First-principles data

Task: estimate the ωB97M-V//ωB97X-D3(BJ) result for the gas-phase dissociative electron attachment e⁻ + TiMeF2 → TiF2⁻ + CH3 (remark: not checked against measurements).
Answer: thermochemical reaction threshold ΔE(0 K) 1.70 eV

Q: What does r2SCAN give for the Al_Ni–V_Ni complex in MnP-type nickel monosilicide (in the lowest-energy configuration along its migration path) (remark: a rival form or path lies close; not checked against measurements)?
A: The Ω_rel is 2.3 Å^3.